Simulation summary

At the r2SCAN with HSE06 band edges level, the V₃Sn/Si(110) metal-semiconductor junction (remark: this method failed its lab check) shows an electron barrier of 0.32 eV and a hole barrier of 0.80 eV. At the r2SCAN+rVV10 with HSE06 band edges level, P63/mmc Re(0001) on Pbca PdS2(001) (remark: this method failed a lab check: a barrier's change between two metals on one substrate) shows an electron barrier of 0.53 eV and a hole barrier of 0.37 eV. At the r2SCAN with HSE06 band edges level, ErAu2 on AlGaN2(0001) (remark: this method failed its lab check; 4f levels left out) shows an electron barrier of 1.83 eV and a hole barrier of 2.36 eV. At the r2SCAN with HSE06 band edges level, the ZrAl₃/4H-SiC(000-1) metal-semiconductor junction (remark: this method failed its lab check) shows an electron barrier of 2.11 eV and a hole barrier of 1.03 eV. At the r2SCAN+rVV10 with HSE06 band edges level, hexagonal WS₂(0001) with a cubic AuZn(110) overlayer (remark: this method failed a lab check: a barrier's change between two metals on one substrate) shows an electron barrier of 0.53 eV and a hole barrier of 0.97 eV. At the r2SCAN+rVV10 with HSE06 band edges level, cubic BN(110) with an orthorhombic CuTe(001) overlayer (remark: this method failed a lab check: a barrier's change between two metals on one substrate) shows an electron barrier of 2.69 eV and a hole barrier of 3.11 eV. According to r2SCAN+rVV10 with HSE06 band edges, orthorhombic GeS(100) with a cubic CoSi₂(111) overlayer (remark: this method failed a lab check: a barrier's change between two metals on one substrate) has an electron barrier of 1.05 eV and a hole barrier of 0.64 eV. According to r2SCAN+rVV10 with HSE06 band edges, Pm-3m ScAl3(100) on Im-3 IrP3(100) (remark: this method failed a lab check: a barrier's change between two metals on one substrate) has an electron barrier of 0.73 eV and a hole barrier of -0.04 eV. According to r2SCAN with HSE06 band edges, the Co₂B/α-Ga₂O₃(0001) metal-semiconductor junction (remark: this method failed its lab check) has an electron barrier of 0.71 eV and a hole barrier of 3.91 eV. At the r2SCAN+rVV10 with HSE06 band edges level, the Ag(110)–1L WS₂ interface (remark: this method failed a lab check: a barrier's change between two contacts, against spectra) shows an electron barrier of 0.401 eV and a hole barrier of 1.665 eV. According to r2SCAN with HSE06 band edges, the Zr₃Cu₄Si₂/Si(100) metal-semiconductor junction (remark: this method failed its lab check) has an electron barrier of 0.08 eV and a hole barrier of 1.03 eV. According to r2SCAN with HSE06 band edges, the TiSi/Ga₂AsSb(001) metal-semiconductor junction (remark: this method failed a lab check: a barrier's change between two contacts on one III–V crystal; this method failed a lab check: a barrier's change between two nitrides or other such compounds on Si or Ge) has an electron barrier of 0.19 eV and a hole barrier of 0.22 eV.